DFT results

Formula	Case	Theory	Remark	Mean length of its Si-O bonds to the surface (before the kick) [Å]	Bader charge of the kicked Si (before the kick) [e]	Mean Bader charge of the O bonded to it (before the kick) [e]
a-SiO$_{2}$ with 1.4 free OH/nm²	recoil ejection of Si from the surface, Si knocked outward at 0° to the surface normal, starting 1.27 Å below the highest atom, 4 Si-O bonds to the substrate, 1.45 nm² supercell at 0 K	r²SCAN	a learned potential made the glass	1.65	3.21	-1.60